Computed values

When a film of Cr (110) on TiN (110) (rock salt structure) is calculated with r²SCAN+rVV10, the work of interfacial separation per unit area is 3.69 J/m², the work of adhesion W_ad (at most 2γ_metal) is 3.69 J/m², the wetting angle is 80 degrees and the interface distance d_int is 1.91 Å.

When Fm-3m YP(100) on Imma SiB3(010) is calculated with r²SCAN+rVV10 (remark: this method failed a lab check: work of separation), the interface separation energy is 1.51 J/m².

When I4/mcm KInTe2(211) on Cmc21 Si2N2O(100) is calculated with r²SCAN+rVV10 with HSE06 band edges, the VBM of KInTe2 relative to Si2N2O is 2.46 eV and the CBM of KInTe2 relative to Si2N2O is -2.58 eV.

We ran r²SCAN+rVV10 with HSE06 band edges on Bi2MgO6 (100) deposited on cubic C (100) and found that its VBM of Bi2MgO6 relative to C is -0.15 eV and its CBM of Bi2MgO6 relative to C is -4.39 eV.

When TiCr2 on AlGaSb2(001) is calculated with r²SCAN with HSE06 band edges (remark: this method failed its lab check), the n-type SBH is 0.60 eV and the p-type SBH is 0.25 eV.

When In2Se3-tet/GeI2 bilayer is calculated with r²SCAN+rVV10 with HSE06 band edges (remark: this method failed a lab check: barrier for holes), the VBM of GeI2 relative to In2Se3-tet is -0.768 eV.

When InAs0.125P0.875/In0.875Ga0.125As0.6875P0.3125 on InP(001) is calculated with HSE06 + SOC, the CBM of In0.875Ga0.125As0.6875P0.3125 relative to InAs0.125P0.875 is -0.256 eV, the VBM of InAs0.125P0.875 relative to In0.875Ga0.125As0.6875P0.3125 is -0.310 eV, the calculated energy gap of InAs0.125P0.875 is 1.234 eV and the calculated energy gap of In0.875Ga0.125As0.6875P0.3125 is 0.668 eV.

When the crystalline Ta3Zr–amorphous HfO2 interface, with 2 interfacial O atoms per nm² is calculated with r²SCAN with HSE06 band edges (remark: a learned potential made the glass; doubtful), the p-type SBH is 4.271 eV.

When the 4H-SiC/amorphous Al0.8Sc0.2O1.5 interface is calculated with dielectric-dependent PBE0 (remark: a learned potential made the glass), the calculated dielectric film band gap (E_g) is 6.982 eV.

We ran r²SCAN on the interface between ScNi2 and SiGe (110) and found that its interface energy per unit area is -0.14 J/m².

When HfC on 6H-SiC(000-1) is calculated with r²SCAN with HSE06 band edges (remark: this method failed its lab check), the n-type SBH is -0.05 eV and the p-type SBH is 2.96 eV.

When the Co3Sc–amorphous SiO2 interface is calculated with r²SCAN with HSE06 band edges (remark: a learned potential made the glass; doubtful), the p-type SBH is 5.652 eV.